First-principles data

Task: estimate the DFT-r2SCAN result for In₂Cu₂Au₇ (C2/m, monoclinic).
Answer: E_form -0.04 eV/atom

Q: What does DFT (LDA) give for HgPbSe₂ (I4̄2d, tetragonal)?
A: The lowest zone-centre optic mode frequency (negative when imaginary) is 19.05 cm⁻¹.

Q: What does optB88-vdW give for In₂S₂Se (R3̄m, rhombohedral)?
A: The cell volume per atom is 24.1 Å³/atom.

Task: estimate the DFT-r2SCAN result for TiHgCu₂Se₂Te₂ (C2, monoclinic) (remark: doubtful: the gap is so narrow that the bands may be inverted).
Answer: orientationally averaged effective hole mass (harmonic average) 0.508 m_e

Q: What does r2SCAN+D3(BJ) give for Pt₄SnS₄Se₆ (P3m1, trigonal)?
A: The volumetric mass density is 7.920 g/cm^3, the nearest-neighbor distance averaged over all atoms is 2.495 Å, the unit cell dimension a is 3.674 Å, the c is 26.93 Å and the mean Sn-site bond distance (CN = 6) is 2.623 Å.

Q: What does PBEsol+SOC give for Ni₃PtCo₂ (P3m1, trigonal) (-1.2% isotropic strain within the (0001) plane)?
A: The total magnetic moment per atom is 0.93 μ_B/atom.

Q: What does DFT-PBEsol give for ordered LuTa₀.₅Nb₀.₅O₄ (P2, monoclinic)?
A: The cell volume per atom is 11.7 Å³/atom.

Q: What does r2SCAN+SOC give for Sc3Ru2Zn4 (C2/m)?
A: The cell volume per atom is 16.6 Å³/atom.